Simulation summary

| compound | symmetry | system | method | remark | result |
|---|---|---|---|---|---|
| amorphous In-Zn oxide (In:Zn = 1:3) | - | O atom (neighbours Zn at 1.89 Å (which has 4 O), Zn at 1.90 Å (4 O), Zn at 1.93 Å (4 O)), defect-free, quenched sample 3 | LAK ΔSCF on r2SCAN geometries | not checked against measurements; a learned potential made the glass | core-level O 1s binding-energy shift (relative to its element's mean in the defect-free film) -0.38 eV |
| alpha-Al2O3 | R-3c | C on Al's site next to a vacancy of Al, charge -2, atom: O with 3 Al at 1.76 to 1.85 Å, 2.0 Å from the defect | r2SCAN ΔSCF | such values missed their lab check | core-level O 1s binding-energy shift (relative to the perfect crystal) -1.92 eV; initial-state part of the O 1s shift (relative to the perfect crystal) -2.09 eV; final-state (screening) part of the O 1s shift (relative to the perfect crystal) 0.17 eV |
| amorphous In-Ga-Zn-O (In:Ga:Zn = 2:1:1) | - | O atom (of a hydroxyl; neighbours Ga at 1.94 Å (which has 5 O), In at 2.20 Å (6 O); H at 0.985 Å; 0.99 Å from the defect) at interstitial H (charge -1; as a hydroxyl; nearest metals Ga at 2.5 Å, Ga at 2.6 Å, In at 2.7 Å, In at 2.7 Å and In at 2.8 Å) | r2SCAN ΔSCF | a learned potential made the glass; metals trap two of the electrons, and in HSE06 such forms are almost never as stable as charge +1; includes a lasting rearrangement of the glass; without the cell's charged background, about 0.2 eV higher per unit of positive charge | core-level O 1s binding-energy shift (relative to its element's mean in the defect-free film) 0.63 eV |
| TiN(111)/HfO₂(001)/TiN(111) heterostructure with HfO₂ in the monoclinic phase | - | O atom (bonded to 1 Hf at 2.06 Å and 3 Ti at 2.12 to 2.19 Å; 1.2 Å outside the electrode's outer plane) in a stack | PBEsol ΔSCF on r2SCAN geometries | atoms' shifts narrowly missed their lab check; one small model of the interface; the shift's zero is unsure by a few tenths of an eV | core-level O 1s binding-energy shift (relative to the mean line 3 to 5.5 Å from the metal in the monoclinic HfO2(001)) -0.20 eV; initial-state part of the O 1s shift (relative to the mean line 3 to 5.5 Å from the metal in the monoclinic HfO2(001)) 0.20 eV; final-state (screening) part of the O 1s shift (relative to the mean line 3 to 5.5 Å from the metal in the monoclinic HfO2(001)) -0.40 eV |